Calculated properties

formula  symmetry  system  functional  VRH shear modulus G [GPa]  Hill-averaged Young's modulus [GPa]  c11 [GPa]  c12 [GPa]  c13 [GPa]  c33 [GPa]
trigonal AlB2N2P  P3m1, no. 156  -3% biaxial strain in the (0001) plane  PBEsol  81.16  217.1  344.5  114.3  151.1  544.9